Computed values

Compound  Space group  Case  Theory  Remark  Lowest stable defect charge state [e]
stibnite Sb₂S₃  -  Mo atom occupying a Sb lattice site, on the 4c site with 5 S neighbours at a mean 2.70 Å  hybrid DFT (HSE06)  the carriers may be the host's own; a further charge may be stable  -2
rhombohedral YOF  -  Re atom occupying an Y lattice site  hybrid DFT (HSE06)  a charge may not be stable; the carriers may be the host's own  -4
AlGaSb₂  P4̄m2  P atom occupying a Ga lattice site, an ordered alloy  hybrid DFT (HSE06)  -  0.00
zircon-type ZrSiO₄  -  interstitial Cl  hybrid DFT (HSE06)  a lower state may be missing; the carriers may be the host's own; a charge may not be stable; a further charge may be stable; this method missed its lab check  -2